{"formula": "Sc2GeO5", "sg": "C2/c, No. 15", "case": "holes", "xc": "HSE06 + SOC", "Seebeck coefficient at 900 K (doping 1e+18 per cm³) [μV/K]": 741, "Seebeck coefficient at 900 K (doping 1e+19 per cm³) [μV/K]": 543, "Seebeck coefficient at 900 K (doping 1e+20 per cm³) [μV/K]": 344, "Seebeck coefficient at 900 K (doping 1e+21 per cm³) [μV/K]": 146}
{"formula": "Ca2Sb", "sg": "I4/mmm, No. 139", "case": "electrons", "xc": "r2SCAN + SOC", "remark": "The undoped crystal's own electrons and holes change the coefficient by 10 μV/K or more up to 10¹⁹ per cm³ at 300 K, up to 10²⁰ at 600 K and up to 10²⁰ at 900 K, and the second set's often at heavier doping and lower temperature too. Those values hang on the gap, and on giving electrons and holes the same relaxation time. r2SCAN usually makes a gap too narrow. HSE06 gives these bands a gap of 0.43 eV", "Seebeck coefficient at 900 K (doping 1e+18 per cm³) [μV/K]": -84, "Seebeck coefficient at 900 K (doping 1e+19 per cm³) [μV/K]": -86, "Seebeck coefficient at 900 K (doping 1e+20 per cm³) [μV/K]": -100, "Seebeck coefficient at 900 K (doping 1e+21 per cm³) [μV/K]": -84}
{"formula": "K5AuAs2", "sg": "P63/mmc, No. 194", "case": "electrons", "xc": "HSE06 + SOC", "Seebeck coefficient at 900 K (doping 1e+18 per cm³) [μV/K]": -464, "Seebeck coefficient at 900 K (doping 1e+19 per cm³) [μV/K]": -283, "Seebeck coefficient at 900 K (doping 1e+20 per cm³) [μV/K]": -119}
{"formula": "As2Te2S", "sg": "P-1, No. 2", "case": "electrons", "xc": "HSE06 + SOC", "Seebeck coefficient at 900 K (doping 1e+18 per cm³) [μV/K]": -397, "Seebeck coefficient at 900 K (doping 1e+19 per cm³) [μV/K]": -430, "Seebeck coefficient at 900 K (doping 1e+20 per cm³) [μV/K]": -246, "Seebeck coefficient at 900 K (doping 1e+21 per cm³) [μV/K]": -61}
{"formula": "BaMg2FeH8", "sg": "P-3m1, No. 164", "case": "electrons", "xc": "r2SCAN + SOC", "Seebeck coefficient at 900 K (doping 1e+18 per cm³) [μV/K]": -701, "Seebeck coefficient at 900 K (doping 1e+19 per cm³) [μV/K]": -503, "Seebeck coefficient at 900 K (doping 1e+20 per cm³) [μV/K]": -306, "Seebeck coefficient at 900 K (doping 1e+21 per cm³) [μV/K]": -127}
{"formula": "Zn2SnS4", "sg": "I-42m, No. 121", "case": "holes", "xc": "HSE06 + SOC", "Seebeck coefficient at 900 K (doping 1e+18 per cm³) [μV/K]": 768, "Seebeck coefficient at 900 K (doping 1e+19 per cm³) [μV/K]": 569, "Seebeck coefficient at 900 K (doping 1e+20 per cm³) [μV/K]": 372, "Seebeck coefficient at 900 K (doping 1e+21 per cm³) [μV/K]": 186}
{"formula": "αII-vanadyl phosphate", "case": "holes", "xc": "HSE06 + SOC", "Seebeck coefficient at 900 K (doping 1e+18 per cm³) [μV/K]": 764, "Seebeck coefficient at 900 K (doping 1e+19 per cm³) [μV/K]": 565, "Seebeck coefficient at 900 K (doping 1e+20 per cm³) [μV/K]": 369, "Seebeck coefficient at 900 K (doping 1e+21 per cm³) [μV/K]": 186}
{"formula": "CuInTiS4", "sg": "Imma, No. 74", "case": "electrons", "xc": "HSE06 + SOC", "Seebeck coefficient at 900 K (doping 1e+18 per cm³) [μV/K]": -98, "Seebeck coefficient at 900 K (doping 1e+19 per cm³) [μV/K]": -335, "Seebeck coefficient at 900 K (doping 1e+20 per cm³) [μV/K]": -221, "Seebeck coefficient at 900 K (doping 1e+21 per cm³) [μV/K]": -86}
{"formula": "NbS3-I", "sg": "P-1", "case": "holes", "xc": "HSE06 + SOC", "Seebeck coefficient at 900 K (doping 1e+18 per cm³) [μV/K]": 115, "Seebeck coefficient at 900 K (doping 1e+19 per cm³) [μV/K]": 560, "Seebeck coefficient at 900 K (doping 1e+20 per cm³) [μV/K]": 377, "Seebeck coefficient at 900 K (doping 1e+21 per cm³) [μV/K]": 178}
{"formula": "MgCdSi2P4", "sg": "I-4, No. 82", "case": "holes", "xc": "HSE06 + SOC", "Seebeck coefficient at 900 K (doping 1e+18 per cm³) [μV/K]": 771, "Seebeck coefficient at 900 K (doping 1e+19 per cm³) [μV/K]": 572, "Seebeck coefficient at 900 K (doping 1e+20 per cm³) [μV/K]": 376, "Seebeck coefficient at 900 K (doping 1e+21 per cm³) [μV/K]": 185}
{"formula": "SrCaO2", "sg": "I41/amd", "case": "holes", "xc": "r2SCAN + SOC", "Seebeck coefficient at 900 K (doping 1e+18 per cm³) [μV/K]": 895, "Seebeck coefficient at 900 K (doping 1e+19 per cm³) [μV/K]": 697, "Seebeck coefficient at 900 K (doping 1e+20 per cm³) [μV/K]": 499, "Seebeck coefficient at 900 K (doping 1e+21 per cm³) [μV/K]": 303}
{"formula": "ordered In0.5Al0.5Sb", "sg": "P-4m2, No. 115", "case": "electrons", "xc": "r2SCAN + SOC", "remark": "The undoped crystal's own electrons and holes change the coefficient by 10 μV/K or more up to 10¹⁸ per cm³ at 900 K, and the second set's often at heavier doping and lower temperature too. Those values hang on the gap, and on giving electrons and holes the same relaxation time. r2SCAN usually makes a gap too narrow. HSE06 gives these bands a gap of 1.02 eV", "Seebeck coefficient at 900 K (doping 1e+18 per cm³) [μV/K]": -536, "Seebeck coefficient at 900 K (doping 1e+19 per cm³) [μV/K]": -374, "Seebeck coefficient at 900 K (doping 1e+20 per cm³) [μV/K]": -208, "Seebeck coefficient at 900 K (doping 1e+21 per cm³) [μV/K]": -106}
{"formula": "ordered In1.5Al0.5O3", "sg": "R-3, No. 148", "case": "holes", "xc": "HSE06 + SOC", "Seebeck coefficient at 900 K (doping 1e+18 per cm³) [μV/K]": 850, "Seebeck coefficient at 900 K (doping 1e+19 per cm³) [μV/K]": 652, "Seebeck coefficient at 900 K (doping 1e+20 per cm³) [μV/K]": 454, "Seebeck coefficient at 900 K (doping 1e+21 per cm³) [μV/K]": 256}
{"formula": "Ba2Mg2As2O", "sg": "C2/m, No. 12", "case": "holes", "xc": "HSE06 + SOC", "Seebeck coefficient at 900 K (doping 1e+18 per cm³) [μV/K]": 737, "Seebeck coefficient at 900 K (doping 1e+19 per cm³) [μV/K]": 539, "Seebeck coefficient at 900 K (doping 1e+20 per cm³) [μV/K]": 342, "Seebeck coefficient at 900 K (doping 1e+21 per cm³) [μV/K]": 158}
{"formula": "LuBi3O6", "sg": "R-3, No. 148", "case": "electrons", "xc": "r2SCAN + SOC", "Seebeck coefficient at 900 K (doping 1e+18 per cm³) [μV/K]": -739, "Seebeck coefficient at 900 K (doping 1e+19 per cm³) [μV/K]": -541, "Seebeck coefficient at 900 K (doping 1e+20 per cm³) [μV/K]": -343, "Seebeck coefficient at 900 K (doping 1e+21 per cm³) [μV/K]": -148}
{"formula": "CuSiAsS", "sg": "R3m, No. 160", "case": "electrons", "xc": "r2SCAN + SOC", "remark": "The undoped crystal's own electrons and holes change the coefficient by 10 μV/K or more up to 10¹⁹ per cm³ at 600 K and up to 10¹⁹ at 900 K, and the second set's often at heavier doping and lower temperature too. Those values hang on the gap, and on giving electrons and holes the same relaxation time. r2SCAN usually makes a gap too narrow. HSE06 gives these bands a gap of 0.99 eV", "Seebeck coefficient at 900 K (doping 1e+18 per cm³) [μV/K]": -180, "Seebeck coefficient at 900 K (doping 1e+19 per cm³) [μV/K]": -244, "Seebeck coefficient at 900 K (doping 1e+20 per cm³) [μV/K]": -258, "Seebeck coefficient at 900 K (doping 1e+21 per cm³) [μV/K]": -120}